Calculated properties

DFT (r2SCAN) gives V_O near the Al2O3/InAs(001) interface (In-terminated InAs) (3.2 Å into the amorphous Al2O3 from interface 2, the lower cation-terminated (001) face of InAs against Al2O3, at a site bonded to 3 Al) (remark: one site in one model; shallow levels aren't counted; includes a wider rearrangement of the stack; a nearby site is lower; a lower state of another sort isn't counted; a lower structure may be missing) a stable charge from the valence band maximum to the conduction band minimum of InAs of 2 e.